Compound; Theory; Remark; Activation barrier from the adsorbed reactant [eV]; Energy of the transition state relative to the gas-phase reactant [eV]
splitting of an adsorbed C2H2 molecule into 2 CH adspecies on Mo(111); RPBE//rev-vdW-DF2; the saddle has no imaginary mode on a rigid slab; 0.88; -1.71